Task: estimate the r2SCAN+rVV10 result for an antipolar Pbca Hf₀.₅Zr₀.₅O₂ (001) slab in vacuum (6 cation layers) (indexed with a = 10.0 Å, b = 5.2 Å, c = 5.1 Å, Hf and Zr on alternating planes, each surface with 2 × (2 F in place of one O) per 53 Å²) (remark: not checked against measurements).
Answer: spacing between cation layers 1 and 2 (counted from the surface, mean of both faces) 2.465 Å, spacing between cation layers 2 and 3 (counted from the surface, mean of both faces) 2.527 Å and spacing between cation layers 3 and 4 (counted from the surface, mean of both faces) 2.523 Å